DFT results

fluorinated bixbyite In2O3(111) bearing 3.4 F per nm² in bridging sites, recoil ejection of O from the surface, momentum imparted along the outward normal to O lying 1.83 Å below the uppermost atom and held to the surface by 4 O-In bonds, 1.78 nm² surface cell at 0 K by r2SCAN (remark: on a coarse k-mesh that may miss the band edges) -> calculated VBM–CBM gap of the slab before the recoil kick 1.75 eV